Within GW (G₀W₀@PBEsol), Si2CO6 (C2) ((001) plane strained biaxially by +1.5%) is found to have a calculated lowest direct bandgap of 9.224 eV.

Mg4Pt2GaPb (P-6m2) (using the Mg4Pt2GaGe cell parameters) was studied in hybrid DFT (HSE06), where its calculated bandgap equals 0.00 eV.